{"formula": "La2O2(O2)", "sg": "C2/m", "xc": "r²SCAN", "elastic constant (C46) [GPa]": 11.3}
{"formula": "Sc₃CoGa₅", "sg": "P6̄2m, #189", "xc": "r²SCAN", "elastic constant (C11) [GPa]": 185, "elastic constant (C12) [GPa]": 55.5, "elastic constant (C13) [GPa]": 68.5, "elastic constant (C33) [GPa]": 184, "elastic constant (C44) [GPa]": 91.4}
{"formula": "Sr₃(BO₃)₂ (strontium orthoborate)", "sg": "Pnnm, #58", "xc": "r²SCAN", "elastic constant (C44) [GPa]": 17.6, "elastic constant (C55) [GPa]": 43.2, "elastic constant (C66) [GPa]": 43.2}
{"formula": "CrGeMoO6", "sg": "P42nm", "xc": "r2SCAN+U", "elastic constant (C11) [GPa]": 333, "elastic constant (C12) [GPa]": 211, "elastic constant (C13) [GPa]": 175, "elastic constant (C33) [GPa]": 469, "elastic constant (C44) [GPa]": 140, "elastic constant (C66) [GPa]": 239}